PBE run on Sn3GeO8 in P2 finished: electron band mass = 0.13 m0
PBE run on LaCo6Ni6B6 in R-3m finished: lattice parameter a = 9.487 angstrom, lattice parameter c = 7.407 angstrom